Formula, Space group, Functional, Result
monoclinic Ca1 N1 Sr1(401), C2/m, r²SCAN+rVV10, workfunction 2.89 eV
monoclinic Ga6 In9 K2 O24 Tl1, C2/m, "a learned potential, on slabs that it relaxed and DFT didn't", "weighted surface energy ⟨γ⟩ from the Wulff construction (slabs optimised with an ML potential, not with DFT) 0.71 J m-2; Wulff area fraction of the main facet family from slabs relaxed with a machine-learning potential but not with DFT 54 %; Wulff shape flatness (MLIP-relaxed slabs, no DFT relaxation) 2.31; Wulff shape elongation (MLIP-relaxed slabs, no DFT relaxation) 1; sphericity Ψ of the Wulff construction from slabs optimized with a machine-learned interatomic potential and not with DFT 0.78"